Crystal & Symmetry & Case & experiment & Theory & Remark & Result \\
\hline
SrMgSi3 & I-4m2 & - & - & PET-MAD-S 1.6 (machine-learned potential) & - & elastic constant C44 7.38 GPa; Poisson's ratio (Hill average) 0.403; longitudinal speed of sound in a polycrystal 4.849 km/s; transverse speed of sound in a polycrystal 1.953 km/s; elastic Debye temperature 239.5 K \\
chalcopyrite MgSiAs2 & I-42d & - & - & PET-OMAD-S (machine-learned potential) & - & elastic constant C44 37.88 GPa; Poisson's ratio (Hill average) 0.323; longitudinal speed of sound in a polycrystal 5.059 km/s; transverse speed of sound in a polycrystal 2.587 km/s; elastic Debye temperature 301.8 K \\
Ag2InO4 & I4_1/a & - & - & SevenNet-0 (machine-learned potential) & - & elastic constant C44 30.52 GPa; Poisson's ratio (Hill average) 0.349; longitudinal speed of sound in a polycrystal 4.773 km/s; transverse speed of sound in a polycrystal 2.297 km/s; elastic Debye temperature 332.1 K \\
CsAu3Te2 & P-3m1 & - & - & MACE-MPA-0 (machine-learned potential) & doubtful: it relaxed to a cell whose proportions differ from the given one's by over 8% & elastic constant C44 6.61 GPa; Poisson's ratio (Hill average) 0.364; longitudinal speed of sound in a polycrystal 1.543 km/s; transverse speed of sound in a polycrystal 0.714 km/s; elastic Debye temperature 70.45 K \\
HfPt3S6Se2 & P3m1 & - & - & MACE-MPA-0+D3(BJ) (machine-learned potential) & - & elastic constant C44 15.06 GPa; Poisson's ratio (Hill average) 0.281 \\
CsBe4As3 & P4/mmm & - & - & PET-OMAD-S (machine-learned potential) & - & elastic constant C44 33.75 GPa; Poisson's ratio (Hill average) 0.217; longitudinal speed of sound in a polycrystal 4.606 km/s; transverse speed of sound in a polycrystal 2.770 km/s; elastic Debye temperature 347.2 K \\
rhombohedral barium titanium oxide & - & at 4 GPa & BaTiO3 (P4mm) at ambient pressure: Poisson's ratio = 0.34 (296 K), longitudinal speed of sound = 5.65 km/s (293 K, sample density 5.5 g/cm3), transverse speed of sound = 3.16 km/s (ceramic, poled, 90° cut to poling axis) & PET-OMAD-S (machine-learned potential) & - & elastic constant C44 51.75 GPa; Poisson's ratio (Hill average) 0.286; longitudinal speed of sound in a polycrystal 6.047 km/s; transverse speed of sound in a polycrystal 3.313 km/s; elastic Debye temperature 475.3 K \\
Mn4Pt4BiSb3 & P-43m & - & - & r2SCAN & - & elastic constant C44 40.82 GPa; largest spin moment on one atom 4.254 μB; Poisson's ratio (Hill average) 0.368; longitudinal speed of sound in a polycrystal 3.830 km/s; transverse speed of sound in a polycrystal 1.752 km/s; elastic Debye temperature 215.2 K \\
SrCdCu2As2 & P-3m1 & - & - & PET-OMat-S (machine-learned potential) & - & elastic constant C44 14.76 GPa; Poisson's ratio (Hill average) 0.349; longitudinal speed of sound in a polycrystal 3.809 km/s; transverse speed of sound in a polycrystal 1.836 km/s; elastic Debye temperature 226.0 K \\
Ga5P2As2Sb & R3m & - & - & GFN1-xTB (tight binding) & - & elastic constant C44 25.05 GPa; Poisson's ratio (Hill average) 0.334; Vickers hardness (empirical estimate) 3.428 GPa; longitudinal speed of sound in a polycrystal 4.416 km/s; transverse speed of sound in a polycrystal 2.207 km/s; elastic Debye temperature 254.5 K \\
CdLa3Y2 & P4/mmm & - & - & SevenNet-0 (machine-learned potential) & - & elastic constant C44 4.20 GPa; Poisson's ratio (Hill average) 0.438; longitudinal speed of sound in a polycrystal 2.662 km/s; transverse speed of sound in a polycrystal 0.887 km/s; elastic Debye temperature 92.82 K \\
scheelite-type YVO4 & I41/a & - & YVO4 (I41/amd): Poisson's ratio = 0.33 (single crystal, Nd-doped) & PBEsol & - & elastic constant C44 58.40 GPa; highest zone-centre vibration of the computed cell 833.8 cm⁻¹; Poisson's ratio (Hill average) 0.326; longitudinal speed of sound in a polycrystal 6.968 km/s; transverse speed of sound in a polycrystal 3.542 km/s; elastic Debye temperature 521.6 K \\
D022 WNi3 & - & - & - & SevenNet-l3i5 (machine-learned potential) & - & elastic constant C44 121.2 GPa; Poisson's ratio (Hill average) 0.365; longitudinal speed of sound in a polycrystal 5.349 km/s; transverse speed of sound in a polycrystal 2.470 km/s; elastic Debye temperature 361.9 K \\
Mg2ScTaO6 & R3 & - & - & MACE-MPA-0 (machine-learned potential) & - & elastic constant C44 87.11 GPa; Poisson's ratio (Hill average) 0.267; longitudinal speed of sound in a polycrystal 7.097 km/s; transverse speed of sound in a polycrystal 4.002 km/s; elastic Debye temperature 589.8 K \\
ZrAu6Al & P4/mmm & - & - & MACE-MPA-0 (machine-learned potential) & - & elastic constant C44 19.65 GPa; Poisson's ratio (Hill average) 0.447; longitudinal speed of sound in a polycrystal 3.130 km/s; transverse speed of sound in a polycrystal 0.970 km/s; elastic Debye temperature 125.4 K \\
BeSnGe2P4 & I-4 & - & - & MACE-MPA-0 (machine-learned potential) & - & elastic constant C44 14.96 GPa; Poisson's ratio (Hill average) 0.416; longitudinal speed of sound in a polycrystal 4.034 km/s; transverse speed of sound in a polycrystal 1.526 km/s; elastic Debye temperature 187.5 K \\
Ga3Al2AsSb4 & R3m & - & - & PET-OMAD-S (machine-learned potential) & - & elastic constant C44 25.24 GPa; Poisson's ratio (Hill average) 0.268; Vickers hardness (empirical estimate) 4.287 GPa; longitudinal speed of sound in a polycrystal 4.247 km/s; transverse speed of sound in a polycrystal 2.392 km/s; elastic Debye temperature 262.1 K \\
TiPdGe & P63/mmc & - & - & PET-OMAD-S (machine-learned potential) & - & elastic constant C44 52.19 GPa; Poisson's ratio (Hill average) 0.333; longitudinal speed of sound in a polycrystal 5.356 km/s; transverse speed of sound in a polycrystal 2.683 km/s; elastic Debye temperature 364.3 K \\
Ta2Pd & P4/nmm & - & - & EAM (force field) & - & elastic constant C44 82.33 GPa; Poisson's ratio (Hill average) 0.360; longitudinal speed of sound in a polycrystal 4.085 km/s; transverse speed of sound in a polycrystal 1.910 km/s; elastic Debye temperature 246.9 K \\
Cu3VO3Te & R3m & - & - & PBEsol & - & elastic constant C44 0.34 GPa \\
NiCuAl2 & Fm-3m & - & - & PBEsol & - & elastic constant C44 117.4 GPa; Drude plasma energy (mean over directions) 7.183 eV; resistivity times mean free path, ρλ (mean over directions) 9.743 10⁻¹⁶ Ω m²; Poisson's ratio (Hill average) 0.312; longitudinal speed of sound in a polycrystal 6.381 km/s; transverse speed of sound in a polycrystal 3.336 km/s \\
Li3WO3F3 & R3 & - & - & PET-OMAD-S (machine-learned potential) & - & elastic constant C44 24.87 GPa; highest zone-centre vibration of the computed cell 922.7 cm⁻¹; Poisson's ratio (Hill average) 0.272; longitudinal speed of sound in a polycrystal 4.618 km/s; transverse speed of sound in a polycrystal 2.586 km/s; elastic Debye temperature 393.8 K \\
Nb3Ru4Ir & I4/mmm & - & - & SevenNet-0 (machine-learned potential) & - & elastic constant C44 22.47 GPa; Poisson's ratio (Hill average) 0.459; longitudinal speed of sound in a polycrystal 4.699 km/s; transverse speed of sound in a polycrystal 1.298 km/s; elastic Debye temperature 176.6 K \\
Hg2SnSiAs4 & I-42m & - & - & SevenNet-0 (machine-learned potential) & - & elastic constant C44 15.17 GPa; Poisson's ratio (Hill average) 0.383; longitudinal speed of sound in a polycrystal 3.196 km/s; transverse speed of sound in a polycrystal 1.393 km/s; elastic Debye temperature 154.7 K \\
YScInGa & F-43m & - & - & PBEsol & - & elastic constant C44 51.30 GPa; Poisson's ratio (Hill average) 0.341 \\
Zn2SnSiAs4 & I-42m & - & - & MACE-MPA-0 (machine-learned potential) & - & elastic constant C44 36.24 GPa; Poisson's ratio (Hill average) 0.313; longitudinal speed of sound in a polycrystal 4.578 km/s; transverse speed of sound in a polycrystal 2.388 km/s; elastic Debye temperature 275.1 K \\
Zr2CO & R3m & - & - & PET-OMAD-S (machine-learned potential) & - & elastic constant C44 67.76 GPa; Poisson's ratio (Hill average) 0.280; longitudinal speed of sound in a polycrystal 6.732 km/s; transverse speed of sound in a polycrystal 3.723 km/s; elastic Debye temperature 532.6 K \\
CaZnLaAg & P4mm & - & - & PET-OMat-S (machine-learned potential) & - & elastic constant C44 22.82 GPa; Poisson's ratio (Hill average) 0.273; longitudinal speed of sound in a polycrystal 3.383 km/s; transverse speed of sound in a polycrystal 1.891 km/s; elastic Debye temperature 210.0 K \\
Ba2Sr2As2O & I4/mmm & - & - & SevenNet-0 (machine-learned potential) & - & elastic constant C44 16.47 GPa; Poisson's ratio (Hill average) 0.285; longitudinal speed of sound in a polycrystal 3.752 km/s; transverse speed of sound in a polycrystal 2.056 km/s; elastic Debye temperature 219.3 K \\
ScInCO & R-3m & - & - & PBEsol & - & elastic constant C44 48.24 GPa; Poisson's ratio (Hill average) 0.292; longitudinal speed of sound in a polycrystal 6.547 km/s; transverse speed of sound in a polycrystal 3.546 km/s; elastic Debye temperature 492.3 K \\
LaPt2Al & R-3m & - & - & PET-OMat-S (machine-learned potential) & - & elastic constant C44 26.07 GPa; Poisson's ratio (Hill average) 0.346; longitudinal speed of sound in a polycrystal 3.651 km/s; transverse speed of sound in a polycrystal 1.770 km/s; elastic Debye temperature 214.0 K \\
SrAu & R-3m & - & - & PET-MAD-S 1.6 (machine-learned potential) & - & elastic constant C44 13.17 GPa; Poisson's ratio (Hill average) 0.312; longitudinal speed of sound in a polycrystal 2.840 km/s; transverse speed of sound in a polycrystal 1.485 km/s; elastic Debye temperature 148.9 K \\